With r2SCAN+rVV10, we obtain for hexagonal Zn (0001) on a cubic ZnS (100) substrate (remark: this method failed a lab check: work of separation) a work of separation of 0.681 J/m².

Calculations on Fm-3m SrCl2(110) on Fm-3m CaF2(110), fit 2 with r2SCAN+rVV10 yield a work of separation of 0.572 J/m², a shortest distance across of 2.43 Å and an interface dipole of 1.25 eV.

Calculations on cubic ZnAl₂O₄ (110) on a tetragonal BaTiO₃ (110) substrate, lattice match 2 with r2SCAN+rVV10 yield a work of separation of 2.83 J/m², a shortest distance across of 1.82 Å and an interface dipole of 1.44 eV.

Calculations on rhombohedral Sr₃P₂O₈ (01-15) on a tetragonal CuGaSe₂ (103) substrate with r2SCAN+rVV10 yield a work of separation of 0.947 J/m², a shortest distance across of 1.97 Å and an interface dipole of -1.72 eV.

Calculations on hexagonal Cd (0001) on an antifluorite Be₂C (111) substrate with r2SCAN+rVV10 (remark: this method failed a lab check: work of separation) yield a work of separation of 0.814 J/m².

With r2SCAN+rVV10, we obtain for rhombohedral Ba₃As₂O₈ (01-12) on a cubic GaAs (110) substrate a work of separation of 0.835 J/m², a shortest distance across of 2.04 Å and an interface dipole of -2.15 eV.

Calculations on zinc-blende ZnTe (100) on a tetragonal Ba₃In₂O₆ (001) substrate with r2SCAN+rVV10 yield a work of separation of 0.906 J/m², a shortest distance across of 1.93 Å and an interface dipole of 2.05 eV.

With r2SCAN+rVV10, we obtain for P42/mnm IrO2(110) on P4/mbm Mo3B2(100) a work of separation of 4.84 J/m², a shortest distance across of 1.47 Å and a contact potential of 1.47 eV.